Computed values

wurtzite AlN (P63mc), Tc on Al's site, charge -2, spin 2, about Cs symmetry | DD-PBE0 on HSE06 geometries | net spin on all the Al atoms 0.39 electrons | net spin on all the N atoms 0.69 electrons | net spin on all the Tc atoms 2.92 electrons
alpha-alumina, zinc–magnesium defect pair (Zn$_{\mathrm{Al}}$–Mg$_{\mathrm{Al}}$), -1 charge state, S = 1/2, symmetry close to C1 | HSE06 (remark: HSE06, which gave the structure, may spread the hole too far) | net spin on all the Al atoms -0.01 electrons | net spin on all the Mg atoms 0.00 electrons | net spin on all the O atoms 0.91 electrons | net spin on all the Zn atoms 0.10 electrons